C solute occupying an interstitial site at a Σ75 (3 -4 0)/(2 -11 10) asymmetric boundary in bcc W, θ = 52.2° (ML-potential energy ranking 17 of 135 (1 = lowest energy), solute loading 0.66 atoms per nm²) was studied in DFT-PBEsol (remark: not checked against measurements), where its segregation energy from its most stable site in bulk W (negative if bound) equals -2.26 eV.